- bare RuAl(110), surface Ru atom (bonded to H, 6 Al and 4 Ru; level with the adsorbate-free surface's top heavy atom) beside reacted (benzene)(1,3-cyclohexadiene)ruthenium (split into C12H13Ru (on Al and Ru) and H (on Ru)), coverage 1.00 per nm²: r2SCAN ΔSCF on r2SCAN+rVV10 geometries (remark: its lab check passed, but had no case like this; its calibration, in a metal, may not carry over; other products may be lower) Ru 3d5/2 core-electron binding energy (CEBE) from EF on a scale anchored to one measured line 278.62 eV
- Ru(0001)-(2×2) with 0.25 ML of O in hcp sites, surface Ru atom (bonded to 9 Ru, and to I of the adsorbate; 1.2 Å below the adsorbate-free surface's top heavy atom) beside intact adsorbed EtI, θ = 0.99 nm⁻²: PBEsol ΔSCF on r2SCAN+rVV10 geometries (remark: its lab check passed, but had no case like this) Ru 3d5/2 core-electron binding energy (CEBE) from EF on a scale anchored to one measured line 279.64 eV, binding energy offset of the ruthenium 3d5/2 photoemission peak from the substrate's own peak -0.35 eV